Calculated properties

(101) face of α-cristobalite (SiO2) bearing 4.9 single silanols (≡Si–OH) per square nanometre, reaction Al-O-H* + SiH(NMe2)3 → Al-O-SiH(NMe2)2* + HNMe2 (next cycle's ligand exchange; following O-H* + AlMe3 → O-AlMe2* + CH4 and then O-AlMe2* + H2O → O-AlMe(OH)* + CH4 and then O-AlMe(OH)* + H2O → O-Al(OH)2* + CH4; the grafted Al is bonded to one O and one OH of the surface), 1.63 nm² surface cell | HSE06-D3(BJ)//r2SCAN+rVV10 (remark: the starting surface has a lower form) | computed initial band gap Eg of the thin slab with its surface states 7.22 eV | slab HOMO energy vs. vacuum before reaction -8.48 eV | E_LUMO − E_vac of the slab before reaction -1.26 eV | computed electronic gap of the thin slab model with its surface states following the reaction and release of any volatile product 4.58 eV | ε_HOMO of the product slab relative to the vacuum level after removal of any volatile product -5.87 eV | slab LUMO energy relative to vacuum after the reaction step (any gaseous product removed) -1.29 eV
(111) surface of germanium with every outermost atom terminated by a single hydrogen atom, etch step (*Ge)SiH2Cl + HCl(g) → *GeH + SiH2Cl2(g) (HCl breaking the last Si-Ge back bond), 1.25 nm² supercell | HSE06-D3(BJ)//r2SCAN+rVV10 (remark: its k-points omit Γ, so the gap may be too wide) | computed energy gap Eg of the thin slab with its surface states prior to the reaction 1.82 eV | slab HOMO energy vs. vacuum before the reaction step -5.01 eV | vacuum-aligned LUMO level of the starting slab -3.19 eV | computed electronic band gap of the thin slab in the transition structure, with surface states included 1.82 eV | computed E_LUMO − E_HOMO of the reacted thin slab (surface states counted, any gas product removed) 1.82 eV | position of the slab's highest occupied electronic level after the step and loss of any gaseous product (vacuum level set to zero) -4.87 eV
β-Si3N4(0001) with surface group densities of 6.0 nm⁻² for NH2 and 6.0 nm⁻² for NH, etch step (*N)2(*NH)Si(SH) + HCl(g) → (*N)2(*NH)SiCl + H2S(g) (HCl replacing SH), 1.50 nm² supercell | r2SCAN+rVV10 (remark: the saddle may be that of another motion) | computed electronic band gap of the thin slab in the transition structure, with surface states included 2.73 eV